Simulation summary

formula & space group & system & method & remark & result \\
\hline
an adatom of Li on free-standing monolayer InSe & - & - & HSE06 & such sites, shapes and spins missed their lab check & N_↑ − N_↓ (q = +1) 0.0 μ_B; d$_{NN}$(Li–Se), q = +1 2.60 Å; Li atom height h relative to the outer atomic plane of the sheet at charge +1 1.23 Å; net atomic charge of Li from Bader analysis, charge state +1 0.91 e; N_↑ − N_↓ (q = -1) 0.0 μ_B; d$_{NN}$(Li–Se), q = -1 2.44 Å \\
SiC & F-43m, cubic & (111) intrinsic stacking fault, under 2% compressive biaxial strain in the plane, repeated every 51 Å & HSE06 on r2SCAN geometries & not checked against measurements; a shift away from the gap comes only from the repetition; not converged with the faults' spacing & calculated decrease in band gap 0.020 eV; valence-band offset relative to the perfect crystal (positive when the edge is higher) 0.055 eV; conduction band offset relative to the perfect crystal (positive upward) 0.035 eV \\